Simulation summary

r2SCAN+D4 gives an indium dopant on a zinc site (In_Zn) in Mg2ZnS3 (space group Cc) (1/6 substitution) a calculated widest gap near the Fermi level of 2.347 eV and a calculated gap between filled and empty levels of 0.343 eV. HISS gives the Hf5Mn4Ga(110) surface (space group P4/mmm) (8.9 Å thick layer) (remark: doubtful: the cells may differ in a second way, such as a distortion that only some of them made, so their differences needn't come from the stated change) a work function of 4.3 eV. HSE06 hybrid DFT gives a tantalum dopant on an yttrium site (Ta_Y) in YPtSn (space group P31m) (1/9 substitution) a substitution energy of 2.7 eV. HSE06 hybrid DFT gives a (110) film of TaAuAg (about 8 Å thick, with Cd for the outermost Ag) a work function of 4.5 eV.